First-principles data

1. amorphous 4:2:3 indium-gallium-zinc oxide, O atom (of a hydroxyl; neighbours Ga at 1.87 Å (which has 4 O), Zn at 1.96 Å (4 O); H at 0.999 Å; 1.0 Å from the defect) at interstitial H (charge -1; as a hydroxyl; nearest metals Ga at 2.4 Å, Zn at 2.6 Å, Zn at 2.8 Å, In at 2.9 Å and Ga at 3.0 Å): DFT-r2SCAN (remark: such values missed their lab check; a learned potential made the glass; metals trap two of the electrons, and in HSE06 such forms are almost never as stable as charge +1) quadrupole coupling C_Q of ¹⁷O 5.24 MHz, field-gradient asymmetry η 0.71
2. amorphous SiO2 with 4.1 OH groups/nm², surface O atom (bonded to Si; accepting an H bond from N, accepting an H bond from O; 0.4 Å below the adsorbate-free surface's top heavy atom) beside reacted Al(NMe2)3 (turned into C6H20AlN3 (with H2 from the slab, on O)), adsorption density 0.69 nm⁻²: HSE06 ΔSCF on r2SCAN+rVV10 geometries (remark: its lab check passed, but had no case like this; one small patch, and a learned potential made the glass; the surface is metastable, as it has a lower form; other products may be lower) core-level O 1s binding energy (from the vacuum level of the adsorbate-free surface, calibrated to one measured line) 535.60 eV, core-level O 1s binding-energy shift (relative to the substrate's own line) -2.57 eV
3. CH3CH(CH3)NH2* → CH3CH(CH3)NH* + H* on Al/Ni-terminated NiAl(110): rev-vdW-DF2 N-H distance in the transition state (breaking bond) 1.69 Å, magnitude of the transition state's imaginary frequency (rigid slab) 534 cm-1, net Bader charge on the adsorbate in the transition state -0.64 e, zero-point correction to the forward barrier -0.24 eV
4. low-density amorphous InGaZnO4 (5.24 g/cm³), Ga atom (bonded to 4 O; 3.42 Å from the defect) at interstitial H (charge -1; as H on metal; nearest metals In at 1.8 Å, In at 1.9 Å, Zn at 2.6 Å, Ga at 2.8 Å and In at 3.4 Å): LAK on r2SCAN geometries (remark: such values missed their lab check; a learned potential made the glass; usually not the lowest form at this charge; includes a lasting rearrangement of the glass) quadrupole coupling C_Q of ⁷¹Ga 13.1 MHz
5. O at the Σ13 (431)[-111] symmetric tilt grain boundary in bcc Mo, one solute per 1.01 nm² of boundary area: DFT-PBEsol (remark: only its sign in r2SCAN was checked against measurements) Rice-Wang change in the work of separation per solute atom (negative if embrittling) (solute at its most stable site on either fracture surface) -1.91 eV
6. a-MgAl2O4, reaction Mg-O + H2O → Mg-OH + H-O of one molecule with one Mg-O bond, at one 2.2 Å bond picked as typical, with the attacked Mg bonded to 5 O, and the leaving O to 2 Al and 2 Mg at angles of 90°, 95° and 106° to the bond, with the molecule beside it, before it reacts: r2SCAN+rVV10 (remark: a learned potential made the glass; other bonds change too) distance from the attacked Mg to the leaving O 3.25 Å, distance from the attacked Mg to the molecule's O 2.24 Å, distance from the molecule's O to the transferred H 1.03 Å, distance from the leaving O to the transferred H 2.75 Å
7. cubic SrTiO3 (Pm-3m), La on Sr's site: DFT-r2SCAN Bader charge of the La atom (defect charge +1) 2.19 e
8. polar orthorhombic (Pca21) HfO2 with Y on 6.25% of the cation sites, compensating vacancies on 1.56% of the O sites and uncompensated vacancies on 1.56% of the O sites, stress-free, one quasi-random Hf30Y2O62 cell, single domain, axis 1 the long one and 3 along the polarization as counted from fluorite: DFT-r2SCAN (remark: not checked against measurements) elastic constant C11 362 GPa, elastic constant C22 388 GPa, elastic constant C33 385 GPa, elastic constant C23 128 GPa, elastic constant C13 110 GPa, elastic constant C12 143 GPa
9. the transition state of the gas-phase protolysis WF6 + HCl → WClF5 + HF, singlet path: ωB97X-D3(BJ) magnitude of the imaginary frequency 513 cm-1, total Hirshfeld charge on the first reactant's atoms -0.05 e
10. gas-phase reaction Co(dmap)2 + H2O → Co(OH)(dmap) + Hdmap, dmap: 1-dimethylamino-2-propoxo: transition-state theory on r2SCAN-D4//PBE0-D3(BJ) (remark: not checked against measurements; the saddle lies below the separated products; the products need a change of spin; the barrier from the reactants' complex may be much higher) log10 of the rate per molecule in s⁻¹ under 100 Pa of the co-reactant (200 °C) -0.9, log10 of the rate per molecule in s⁻¹ under 100 Pa of the co-reactant (300 °C) 0.7, log10 of the rate per molecule in s⁻¹ under 100 Pa of the co-reactant (400 °C) 1.0
11. e + IrF(CO)3 → CO + IrF(CO)2+ + 2e (dissociative ionization, gas phase): B2GP-PLYP-D3(BJ)//ωB97X-D3(BJ) (remark: not checked against measurements) thermochemical threshold energy at 0 K 11.30 eV
12. CH3CH(CH3)OH(ads) → CH3CH(CH2)OH(ads) + H(ads) on Rh(111) at a CO precoverage of 9.9 nm⁻², 1.01 nm² of surface per periodic cell: RPBE//rev-vdW-DF2 energy of the transition state less that on the clean surface, both relative to the gas 1.28 eV
13. amorphous Ga-Zn mixed oxide with a molar Ga-to-Zn ratio of 2:1, Zn atom (bonded to 4 O; 2.53 Å from the defect) at interstitial H (charge -1; as a hydroxyl; nearest metals Zn at 2.4 Å, Zn at 2.5 Å, Zn at 2.6 Å, Zn at 2.8 Å and Ga at 2.8 Å): LAK on r2SCAN geometries (remark: such values missed their lab check; a learned potential made the glass; metals trap two of the electrons, and in HSE06 such forms are almost never as stable as charge +1; includes a lasting rearrangement of the glass) quadrupole coupling C_Q of ⁶⁷Zn 29.4 MHz
14. gaseous Mo(O)HCl, name: chlorohydridooxomolybdenum: binary-encounter-Bethe (BEB) theory on Hartree-Fock orbitals with an ωB97M-V threshold (remark: not checked against measurements; Hartree-Fock's electronic state may differ from DFT's) total electron-impact ionization cross section at 70 eV 8.73 Å², total electron-impact ionization cross section at 100 eV 8.63 Å², total electron-impact ionization cross section at 200 eV 7.02 Å², total electron-impact ionization cross section at 500 eV 4.22 Å², total electron-impact ionization cross section at 1000 eV 2.58 Å²
15. vacuum-separated HfO2 (011) slab containing 8 cation layers and constructed from the monoclinic structure (space group P21/c), uncovered surfaces, 2×1 periodic cell: LDA on r2SCAN+rVV10 geometries (remark: not checked against measurements) surface energy (mean of both faces) 1.83 J/m², energy relative to the bulk monoclinic (P21/c) phase 533.0 meV per cation, magnitude of the difference between its faces' vacuum levels 0.00 eV
16. bare W(110) slab, reaction MoCl5 → MoCl4* + Cl* at a full inhibitor layer of trimethoxy(propyl)silane (bound by Si(nPr)(OMe)3 → SiC5H13O2* + CH2O* + ½ H2; 2.0 per nm²), less one molecule per cell,, cell footprint 1.48 nm²: optB88-vdW//r2SCAN+rVV10 (remark: not checked against measurements; other bonds change too; the reference layer relaxed to a lower form) reaction energy (from the separated reactants to the adsorbed products) -6.14 eV